DFT results

Si(111)-2×2 with adatoms plus rest atoms, clean, surface Si atom (bonded to 3 Si, and to Cl of the adsorbate; 0.2 Å above the adsorbate-free surface's top heavy atom) beside reacted HCl (split into Cl (on Si) and H (on Si)), at a coverage of 0.65/nm² by r²SCAN+rVV10 (remark: the real surface's full reconstruction is left out; other products may be lower) → bond length Si-Si 2.46 Å, bond length Si-Cl (to the adsorbate) 2.07 Å